BaBiPd (P6₃/mmc) | phonons alone in PBEsol, at 300 K | electron mean free path λ (300 K): 3.4 nm
cubic perovskite H₃PdSr | phonons alone in PBEsol, at 300 K | electron mean free path λ (300 K): 38.3 nm
In₂Ni₃Sb (P6̄m2) | phonons alone in PBEsol, at 300 K | electron mean free path λ (300 K): 16.5 nm
AsSTh (P4/nmm) | phonons alone in PBEsol, at 300 K | electron mean free path λ (300 K): 8.5 nm
HfZrZnN (Cmcm) | phonons alone in PBEsol, at 300 K | electron mean free path λ (300 K): 4.0 nm
BaLuTe₂ (R3̄m) | phonons alone in r2SCAN, at 300 K | electron mean free path λ (300 K): 8.6 nm
Al₅Ni₂Sc (I4/mmm) | phonons alone in PBEsol, at 300 K | electron mean free path λ (300 K): 12.3 nm
B27-BTi | phonons alone in PBEsol, at 300 K | electron mean free path λ (300 K): 7.4 nm
AsPo₂SiZr₂ (P4̄m2) | phonons alone in PBEsol, at 300 K | electron mean free path λ (300 K): 13.9 nm
rock-salt SeTh | phonons alone in PBEsol, at 300 K | electron mean free path λ (300 K): 9.1 nm
LaAl2Si2 (P-3m1) | phonons alone in PBEsol, at 300 K | electron mean free path λ (300 K): 9.4 nm
AlLiPt₂ (P4/mmm) | phonons alone in PBEsol, at 300 K | electron mean free path λ (300 K): 32.0 nm
AlMoTc₂ (Fm3̄m) | phonons alone in r2SCAN, at 300 K | electron mean free path λ (300 K): 5.6 nm
Ag₃Ba₂Cd (Imm2) | phonons alone in PBEsol, at 300 K | electron mean free path λ (300 K): 5.7 nm
CeCoSi2 (Cmcm) | phonons alone in PBEsol, at 300 K | electron mean free path λ (300 K): 5.2 nm
AcH2 (Fm-3m) | phonons alone in PBEsol, at 300 K | electron mean free path λ (300 K): 12.1 nm
CdHgRh (P4/mmm) | phonons alone in PBEsol, at 300 K | electron mean free path λ (300 K): 26.6 nm
B₂CaN₂Th (Amm2) | phonons alone in PBEsol, at 300 K | electron mean free path λ (300 K): 5.7 nm
HfOTi (P3m1) | phonons alone in PBEsol, at 300 K | electron mean free path λ (300 K): 7.5 nm
BaZnSn3 (I4mm) | phonons alone in PBEsol, at 300 K | electron mean free path λ (300 K): 8.2 nm
Be₂CoNi (Fm3̄m) | phonons alone in PBEsol, at 300 K | electron mean free path λ (300 K): 23.9 nm
CaRhIn5 (P4/mmm) | phonons alone in PBEsol, at 300 K | electron mean free path λ (300 K): 12.0 nm
B19 AuCd | phonons alone in PBEsol, at 300 K | electron mean free path λ (300 K): 15.2 nm
NaS₄SnTa₂ (P3m1) | phonons alone in PBEsol, at 300 K | electron mean free path λ (300 K): 7.9 nm
CNPa₂ (P4/mmm) | phonons alone in PBEsol, at 300 K | electron mean free path λ (300 K): 9.8 nm
SbZr₂ (I4/mmm) | phonons alone in PBEsol, at 300 K | electron mean free path λ (300 K): 3.8 nm
Be₂CuIr (Fm3̄m) | phonons alone in PBEsol, at 300 K | electron mean free path λ (300 K): 14.7 nm
ISiY₂ (R3̄m) | phonons alone in PBEsol, at 300 K | electron mean free path λ (300 K): 7.3 nm
InLiMg₄ (Cmmm) | phonons alone in PBEsol, at 300 K | electron mean free path λ (300 K): 15.2 nm
IrLaSi₃ (I4mm) | phonons alone in PBEsol, at 300 K | electron mean free path λ (300 K): 8.3 nm
ReTc (Pmma) | phonons alone in PBEsol, at 300 K | electron mean free path λ (300 K): 4.5 nm
LuPd₂Sn (Fm3̄m) | phonons alone in r2SCAN, at 300 K | electron mean free path λ (300 K): 4.3 nm